Simulation summary

Q: What does r2SCAN+rVV10 shifted to the HSE06 gap give for C$_{18}$H$_{16}$N$_{4}$O$_{2}$S (#1)?
A: The long-wavelength refractive index is 1.82, the high-frequency dielectric constant is 3.30, the RI at 589 nm is 1.87, the static electronic birefringence is 0.203, the optical birefringence at 589 nm is 0.218 and the V-number is 21.

Task: estimate the r²SCAN result for BaMgAg$_{2}$ (#59).
Answer: ρλ along the worst axis 51.3 ×10⁻¹⁶ Ω m²

Q: What does r²SCAN give for La$_{4}$RuIr$_{2}$ (#12)?
A: The reflectivity (450 nm) is 53 %, the reflectivity (550 nm) is 51 %, the reflectivity (633 nm) is 54 % and the reflectivity (650 nm) is 54 %.

Task: estimate the r²SCAN result for Pd3Bi2S2 (I213).
Answer: shear modulus G 15.2 GPa, elastic modulus (E) 42.6 GPa, Poisson's ratio (μ) 0.40, mass per unit volume 9.02 g/cm3, K 72.3 GPa and elastic anisotropy index Aᵁ 0.28

Q: What does r²SCAN give for PuNi4Au (F-43m)?
A: The Pu 6d partial density of states at the Fermi level per eV per Pu atom is 0.16, the Pu 5f partial density of states at the Fermi level per eV per Pu atom is 0.69, the Ni 3d partial density of states at the Fermi level per eV per Ni atom is 0.51 and the Au 5d partial density of states at the Fermi level per eV per Au atom is 0.046.

Task: estimate the r2SCAN shifted to the HSE06 gap result for TlY(SO$_{4}$)$_{2}$ (#12).
Answer: absorption threshold for vertical transitions at α = 1 μm⁻¹ 6.97 eV, theoretical absorption edge offset above E$_{g}$ 0.19 eV, absorption threshold for vertical transitions at α = 10 μm⁻¹ 7.13 eV, α at 589 nm (direct transitions only) 0.00 per μm and limiting efficiency of a 0.5-micrometre-thick solar cell based on the direct absorption spectrum 0.0 %

Task: estimate the r²SCAN result for Mn$_{2}$Rh$_{4}$GaAl (#123).
Answer: ρλ along the worst axis 14.6 ×10⁻¹⁶ Ω m²

Task: estimate the HSE06 result for Cs$_{5}$TlF$_{6}$ (#12).
Answer: theoretical lowest direct bandgap 6.30 eV, theoretical E$_{g}$^SOC 5.80 eV and theoretical direct gap E$_{g}$,dir with spin-orbit coupling included 5.80 eV

Task: estimate the HSE06 result for InH$_{2}$ (#1).
Answer: theoretical VBM–CBM gap 0.0 eV

Task: estimate the r2SCAN+rVV10 result for ordered Sn$_{0.5}$Ge$_{0.5}$Te (#6).
Answer: Pugh's ductility index (B/G) 1.54, longitudinal elastic wave velocity (v$_{l}$) 3.27 km s⁻¹, transverse speed of sound 1.93 km s⁻¹, v$_{m}$ 2.14 km s⁻¹, Debye temperature T$_{D}$ 205 K and theoretical minimum κ$_{L}$ 0.41 W/(m K)

Task: estimate the r²SCAN result for LaTiMnGe$_{2}$ (#119).
Answer: d ln M/d ln V 0.77 and K 85.7 GPa

Q: What does r²SCAN give for FePd$_{6}$Cu$_{2}$ (#12)?
A: The n(Fe 3d) per atom summed over filled states is 6.3, the DOS-weighted average of E − E$_{F}$ over occupied Fe 3d states is -4.13 eV, the n(Pd 4d) per atom summed over filled states is 9.4, the DOS-weighted average of E − E$_{F}$ over occupied Pd 4d states is -2.81 eV, the n(Cu 3d) per atom summed over filled states is 9.8 and the DOS-weighted average of E − E$_{F}$ over occupied Cu 3d states is -2.24 eV.

Q: What does r²SCAN give for CaIrPdSn$_{2}$ (#129)?
A: The formation enthalpy is -0.6 eV atom⁻¹.

Q: What does r2SCAN+rVV10 give for C$_{30}$H$_{38}$O$_{6}$ (#2)?
A: The mean atoms-in-molecules (AIM) basin volume for C is 9.1 Å^3, the mean atoms-in-molecules (AIM) basin volume for H is 6.5 Å^3 and the mean atoms-in-molecules (AIM) basin volume for O is 15.8 Å^3.

Q: What does r2SCAN+U give for MnP2O6 (C2/c)?
A: The shear modulus G is 38.8 GPa, the elastic modulus (E) is 99.7 GPa, the Poisson's ratio (μ) is 0.28, the mass per unit volume is 3.24 g/cm3, the K is 75.4 GPa and the elastic anisotropy index Aᵁ is 0.98.
As measured, MnP2O6 (amorphous) has a density of 2.92 g/cm³ (melt-quenched glass).

Q: What does HSE06 give for Rb$_{2}$TlNpF$_{8}$ (#119)?
A: The theoretical lowest direct bandgap is 2.36 eV.

Task: estimate the r2SCAN+rVV10 result for MgCd4Te5 (R3m).
Answer: shear modulus G 13.5 GPa, elastic modulus (E) 36.5 GPa, Poisson's ratio (μ) 0.35, mass per unit volume 5.37 g/cm3, K 41.5 GPa and elastic anisotropy index Aᵁ 1.0

Q: What does r²SCAN give for Mg7Ga5 (C2/m) (remark: elastically unstable)?
A: The elastic modulus c$_{46}$ is -7.5 GPa.

Task: estimate the r²SCAN result for MgAg$_{6}$Al$_{6}$ (#191).
Answer: mean net atomic charge of Mg from Bader analysis 1.63 e, mean net atomic charge of Ag from Bader analysis -1.05 e and mean net atomic charge of Al from Bader analysis 0.78 e

Q: What does r2SCAN+rVV10 give for Cs$_{6}$Br$_{2}$ClF$_{3}$ (#12)?
A: The NN Cs–F separation is 3.00 Å, the NN Cs–Cl separation is 3.43 Å and the NN Cs–Br separation is 3.49 Å.

Q: What does r2SCAN+U give for Zr$_{11}$VO$_{24}$ (#25)?
A: The electric field gradient V$_{zz}$ at V is -3.16 ×10²¹ V/m², the asymmetry parameter η of the V EFG tensor is 0.25, the V quadrupolar coupling magnitude is 3.97 MHz and the highest ν$_{NQR}$(V) is 0.846 MHz.

Task: estimate the r²SCAN result for HoNiB$_{4}$ (#139).
Answer: reflectivity (450 nm) 43 %, reflectivity (550 nm) 48 %, reflectivity (633 nm) 50 % and reflectivity (650 nm) 51 %

Task: estimate the r²SCAN result for Na2BiAtO6 (P21/c).
Answer: m*$_{DOS}$ (electrons) 0.51 mₑ, effective conduction band density of states (300 K) 9e+18 cm⁻³, splitting between the lowest and second-lowest conduction bands 0.04 eV, valence-band hole effective mass 1.2 mₑ, hole density-of-states effective mass 4.3 mₑ and hole effective density of states (Nv) at room temperature 2.2e+20 cm⁻³

Q: What does r²SCAN give for LaIr$_{2}$GaSi (#107)?
A: The n(Ga 4s) per atom summed over filled states is 1.1, the DOS-weighted average of E − E$_{F}$ over occupied Ga 4s states is -7.18 eV, the n(Ga 4p) per atom summed over filled states is 2.2, the DOS-weighted average of E − E$_{F}$ over occupied Ga 4p states is -3.33 eV, the n(Si 3p) per atom summed over filled states is 2.7 and the DOS-weighted average of E − E$_{F}$ over occupied Si 3p states is -4.10 eV.